According to DFT-HSE06, Ba on the Hf site in monoclinic HfO2 (space group P21/c, No. 14) (charge -1, spin 1/2, about C1 symmetry, nucleus: Hf with 7 O at 2.04 to 2.21 Å, 2.16 Å from the atom with the most spin) (remark: this charge is never the stable one; the isotropic part lacks core polarization) has a hafnium-177 hyperfine interaction tensor eigenvalue closest to zero of -8.83 MHz, an intermediate-magnitude principal value of the ¹⁷⁷Hf hyperfine tensor of -9.17 MHz and a ¹⁷⁷Hf A-tensor eigenvalue of largest magnitude of -10.5 MHz.